First-principles data

When a substitutional Na impurity at the Al site in B3 AlP is calculated with hybrid DFT (HSE06), the distance from the Na atom to its nearest neighbour, P (charge -2) is 2.54 Å and the displacement of the Na atom from the lattice site (charge -2) is 0.02 Å.